Computed values

Crystal  Space group  Method  Unscreened Drude plasma frequency ħω_p [eV]  Smallest principal value of unscreened ħω_p [eV]  First (lowest) plasmon energy [eV]  Solar absorptivity of the opaque material [%]  Visible transmittance T_vis at a film thickness of 10 nm [%]  Width of the photon-energy range with hyperbolic dispersion [eV]
Y₆Ge₂As₃Se  C2/m, No. 12  r²SCAN  2.53  1.99  16.00  61  48  0.00